Simulation summary

According to r2SCAN, Pd8AgZn2 (C2/m) has an interband ε2 (3 eV) of 11 and an interband ε2 (5 eV) of 5.3. At the r²SCAN+rVV10 level, C14H8CuF4N4O4 (P-1) shows a magnetisation of 0.032 T. At the r²SCAN+rVV10 level, C9H10N4O4 (P-1) shows a formation energy of -0.1 eV/atom. At the r2SCAN level, Li2NH (Pnma) shows a nearest neighbours (N–H) of 1.03 Å and a nearest neighbours (Li–N) of 1.96 Å. According to HSE06, MnPdO4 (P21/c) has a computed least direct gap of 1.52 eV. According to HSE06, Na2Mg2BiP (P4mm) has a computed band gap of 0.9 eV. According to HSE06, K2MnW3O12 (R-3m) has a computed least direct gap of 3.07 eV and a computed band gap with spin-orbit coupling of 2.78 eV. According to r2SCAN, TiCu2P2 (P6_3/mmc) has a mean Bader charge (Ti) of 1.53 e, a mean Bader charge (Cu) of 0.28 e and a mean Bader charge (P) of -1.04 e.